Simulation summary

## RbKBi2O4 (#5), (100) facet, 13.1 Å film
GGA-PBEsol results
surface energy per unit area: 0.41 J m-2

## Ti2InGa (#123), (110) facet, 4.1 Å film
r²SCAN results
surface energy per unit area: 1.53 J m-2

## ScMnGe (#189), (10-10) facet, 11.3 Å film
SevenNet-l3i5 (machine-learned potential) results
surface energy per unit area: 1.51 J m-2

## Hf2Te3 (R-3), (10-10) surface, 7.9 Å film
HSE results
remark: doubtful: it includes the strain energy of another functional's geometry
surface energy per unit area: 0.58 J m-2

## Ti5Pt4Pd (P4/mmm), (110) surface, 3.9 Å film
GGA-PBEsol results
surface energy per unit area: 2.28 J m-2

## Lu2Ni2In (#127), (100) facet, 10.8 Å film
r²SCAN results
surface energy per unit area: 1.52 J m-2

## Pd4AuIn (C2/m), (010) surface, 7.8 Å film
SevenNet-l3i5 (machine-learned potential) results
surface energy per unit area: 1.27 J m-2

## BaPdGa (#198), (001) facet, 10.2 Å film
r²SCAN results
surface energy per unit area: 0.74 J m-2

## Hf2TiGa2 (P4/mbm), (100) surface, 3.5 Å film
PET-OMat-S (machine-learned potential) results
surface energy per unit area: 2.00 J m-2

## ScTi2Ru3 (#123), (110) facet, 8.7 Å film
GGA-PBEsol results
surface energy per unit area: 2.60 J m-2

## Pt3Pd (#194), (0001) facet, 4.6 Å film
GGA-PBEsol results
surface energy per unit area: 1.63 J m-2

## SrAsH (#11), (110) facet, 12.6 Å film
r²SCAN results
surface energy per unit area: 0.37 J m-2